Computed values

| formula | symmetry | system | theory | density of states within about 0.4 eV of the Fermi energy [states/eV per atom] |
|---|---|---|---|---|
| Pd<sub>2</sub>Ca<sub>3</sub> | R-3, #148 | neutral Pd-on-Ca antisite defect (10-fold site), 30-atom supercell | HSE06 | 0.363 |